Sn2Si7C (No. 160), -1.5% biaxial strain parallel to (0001) by LDA -> computed bandgap energy 0.00 eV
MgLaZn2Cd (No. 119) by HSE06 -> computed bandgap energy 0.00 eV
PbHgS2 (No. 26), same cell size and shape as CdHgS2 by HSE03 -> computed bandgap energy 1.20 eV
BeCd2Zn2Se5 (No. 44) by PBEsol -> computed bandgap energy 1.06 eV
c-boron nitride, +2.4% uniaxial strain parallel to [001] by HSE06 -> computed bandgap energy 5.53 eV [lab value: unstrained BN (cubic, F-43m): band gap = 6.17 eV (single crystal, indirect, derived from free exciton emission, cathodoluminescence)]
InCdGaF6 (No. 149), +3.6% biaxial strain in (0001), no Poisson relaxation by HSE06 -> computed bandgap energy 3.90 eV
HfTi2In (No. 47) by LDA -> computed bandgap energy 0.00 eV
LaTeCl (No. 129) by r2SCAN -> computed bandgap energy 0.98 eV
MgTiPdIn (P4mm) by HSEsol -> computed bandgap energy 0.00 eV
Ti2Ge5C7 (No. 160), +1.2% biaxial strain parallel to (0001) by r2SCAN0 -> computed bandgap energy 2.33 eV
Ti2N (P-3m1), +1.2% shear strain between [11-20] and [1-100] by r2SCAN+rVV10 -> computed bandgap energy 0.00 eV
MgCd4S2Se3 (No. 160), -1.5% uniaxial strain parallel to [0001] by PBEsol -> computed bandgap energy 0.84 eV